DFT results

Ta3VO10 (Pm) was studied in PBEsol, where its first-shell Ta bond distance (max.) equals 2.235 Å. intermetallic TiTaNbRu3 (Pmm2) (-1.5% biaxial strain in the (001) plane) was studied in PBEsol, where its first-shell Ta bond distance (max.) equals 3.325 Å and its out-of-plane strain normal to (001) equals 1.849 %. Within PBEsol, intermetallic TiTaCo3Al3 (Pmm2) (at 1.5 GPa) is found to have a first-shell Ta bond distance (max.) of 2.777 Å and a volume change of -0.852 %. Within PBE, TaSiCSn (Pmm2) (at 20 GPa) is found to have a first-shell Ta bond distance (max.) of 2.890 Å and a volume change of -12.07 %. Within r2SCAN, Y2TaNbO8 (yttrium tantalum niobium oxide) (C2) (-3% uniaxial strain along [010]) is found to have a first-shell Ta bond distance (max.) of 1.940 Å and an average Poisson strain of 0.630 %. Within PBEsol, Ta2W3Ge5Si5 (Cm) (-2.4% uniaxial strain along [010]) is found to have a first-shell Ta bond distance (max.) of 2.747 Å and an average Poisson strain of 0.329 %. TaW3Si3Ge (Pmm2) (-1.6% biaxial strain in the (100) plane) was studied in PBEsol, where its first-shell Ta bond distance (max.) equals 2.933 Å and its out-of-plane strain normal to (100) equals 1.755 %. Within rev-vdW-DF2, TaNbW2Se8 (tantalum niobium tungsten selenide) (Pmm2) (-1.6% biaxial strain in the (010) plane) is found to have a first-shell Ta bond distance (max.) of 2.581 Å and an out-of-plane strain normal to (010) of 0.650 %.